Task: estimate the HSE06+D3(BJ) result for Sb substituting for S (site 1 of 6) in BiAs3S6 (P21/m) (1 in 24) (remark: doubtful: it includes the strain energy of another functional's geometry).
Answer: energy of substitution 1.06 eV

Task: estimate the r2SCAN+D3(BJ) result for the point defect Ti_In (site 2 of 2) in monoclinic InVO₄ (C2/m, no. 12) (on 1 of 4 sublattice sites).
Answer: energy of substitution -3.28 eV

Q: What does SG4 give for the point defect Hf_Ta (14-fold site) in Ta₈V (I4/mmm, no. 139) (on 1 of 24 sublattice sites) (remark: doubtful: it includes the strain energy of another functional's geometry)?
A: The energy of substitution is 0.33 eV.

Q: What does r2SCAN+D3(BJ)+SOC give for the point defect Se_S (next to 2 In, 3 Na and 1 Tl) in Na₂TlInS₄ (P2/m, no. 10) (on 1 of 16 sublattice sites)?
A: The energy of substitution is 0.33 eV.

Q: What does DFT-LDA give for the point defect Sb_Se (site 3 of 3) in BaSe₃ (Pc, no. 7) (on 1 of 24 sublattice sites) (remark: doubtful: it includes the strain energy of another functional's geometry)?
A: The energy of substitution is 0.66 eV.

Q: What does PET-OMAD-S (machine-learned potential) give for Al substituting for Pt in a sheet of PtSe2 (1 in 12)?
A: The energy of substitution is -0.98 eV.

Task: estimate the r2SCAN meta-GGA result for the point defect N_O (next to 2 Sb) in Ba₃AlSb₂O₉ (P3̄m1, no. 164) (on 1 of 18 sublattice sites).
Answer: energy of substitution 3.37 eV

Task: estimate the GGA-PBEsol result for the point defect Cr_Ta (site 1 of 2) in 6R-TaS₂ (R3m, no. 160) (on 1 of 8 sublattice sites) (remark: doubtful: it includes the strain energy of another functional's geometry).
Answer: energy of substitution 1.21 eV

Q: What does GGA-PBEsol give for the point defect Ta_Sc in YScPd (P31m, no. 157) (on 1 of 9 sublattice sites)?
A: The energy of substitution is 1.29 eV.

Q: What does HSE06 hybrid DFT give for the point defect Ni_Co in MgLaCoAl₂ (P4/mmm, no. 123) (on 1 of 8 sublattice sites)?
A: The energy of substitution is -0.58 eV.

Task: estimate the GAM result for the point defect Ge_Ga in BaMnGa₃ (P4/mmm, no. 123) (on 1 of 18 sublattice sites) (remark: doubtful: it includes the strain energy of another functional's geometry).
Answer: energy of substitution -0.15 eV

Q: What does HSE06 hybrid DFT give for the point defect In_Ge (site 2 of 2) in SnGe₂SiSe₈ (P2, no. 3) (on 1 of 8 sublattice sites) (remark: doubtful: it includes the strain energy of another functional's geometry)?
A: The energy of substitution is 0.71 eV.

Q: What does GGA-PBEsol give for Cd substituting for Mn in YMnCo4 (F-43m) (1 in 4)?
A: The energy of substitution is -0.32 eV.

Task: estimate the HSE06+D3(BJ) result for the point defect S_Te (next to 3 In) in In₃GaTeSe₃ (Cm, no. 8) (on 1 of 6 sublattice sites) (remark: doubtful: it includes the strain energy of another functional's geometry).
Answer: energy of substitution -0.98 eV

Q: What does GGA-PBEsol give for the point defect Cd_Ag (14-fold site) in Mg₄Au₂Ag₃ (P3̄m1, no. 164) (on 1 of 12 sublattice sites)?
A: The energy of substitution is -0.03 eV.

Q: What does GGA-PBEsol give for the point defect Li_Mg in Mg₂LaPt (Cmcm, no. 63) (on 1 of 12 sublattice sites)?
A: The energy of substitution is 0.39 eV.